DFT results

Crystal  System  Theory  Distance between the bismuth solute and its closest copper neighbor [angstrom]  q_Bader of the Bi solute [e]  Voronoi polyhedral volume of the Bi solute atom [Å3]
grain-boundary Bi in fcc Cu (Σ7 twist, (111) plane)  energetically preferred site, 1.16 nm² of boundary area per solute atom  DFT-r2SCAN  2.50  0.18  14.3